Computed values

Li2Si2O5·10H2O (C2) by r²SCAN+rVV10 -> bulk modulus 32 GPa
HfFeGe (P-62m) by r2SCAN -> modulus of rigidity 85 GPa, Young's modulus E 213 GPa
ordered ZnZr<sub>0.5</sub>Ti<sub>0.5</sub>Te<sub>3</sub> (Pm), spin polarisation off by r²SCAN+rVV10 -> mean atomic volume 28.6 Å³/atom
CuIn<sub>2</sub>GeO<sub>6</sub> (C2/c) by r2SCAN -> heat of formation -1.61 eV atom⁻¹
CaNi<sub>4</sub>Si<sub>4</sub> (I4/m) by r2SCAN -> heat of formation -0.53 eV atom⁻¹
Li<sub>15</sub>Au (P-6m2) by r2SCAN -> mean atomic volume 19.0 Å³/atom
AgSc<sub>2</sub>O<sub>2</sub>(PO<sub>4</sub>) (Pna2<sub>1</sub>) by r²SCAN+rVV10 -> D<sub>calc</sub> 4.64 g/cc, signed distance to the hull of all other phases (positive above) 76 meV atom⁻¹, cohesive energy E<sub>c</sub> 6.09 eV atom⁻¹
Nb<sub>15</sub>Al<sub>3</sub>Sn<sub>2</sub> (R-3), (10-14) surface by r2SCAN -> surface energy γ 2.01 J/m2
ThZrNbSb (Cmcm) by r2SCAN -> heat of formation -0.46 eV atom⁻¹
Y<sub>2</sub>MoFe<sub>3</sub> (P6<sub>3</sub>/mmc) by PBEsol -> largest atom-resolved magnetic moment 1.42 μ_B, net magnetization 0.00 T, absolute spin polarisation at the Fermi level 0.00 %, energy advantage of parallel spin alignment over the best alternative arrangement -20 meV per magnetic atom
LaFe<sub>2</sub>Si<sub>2</sub> (I4/mmm), (105) surface, spin polarisation off by PBEsol -> surface energy γ 1.85 J/m2
Co<sub>3</sub>TiS<sub>5</sub> (I-4) by r²SCAN+rVV10 (remark: the magnetic order is undecided) -> net magnetic moment μ 0.00 μ_B/atom
ZrIBr (P31m) by r2SCAN -> heat of formation -1.17 eV atom⁻¹
FeHf2ZrN5 (Cm) by r2SCAN -> largest atom-resolved magnetic moment 3.14 μ_B, net magnetization 0.01 T, absolute spin polarisation at the Fermi level 20 %
BaCo2NbN3 (P-4m2) by r2SCAN -> mean atomic volume 14.3 Å³/atom
Pb2ZrO5 (P21/c) by r²SCAN+rVV10 -> calculated smallest direct band-gap energy E<sub>g</sub>,dir 1.41 eV